NiGe(BO3)2 (R-3), ion: O, by: vacancy, directions: 3 / a search for hops corrected in HSE06 (with a learned potential, which alone relaxed some or all structures) / migration barrier for O by vacancies in all three directions, by HSE06 1.54 eV